Computed values

When GeCr2SiTe6 in R3 is calculated with DFT-LDA, the largest spin moment on one atom is 3.163 μB.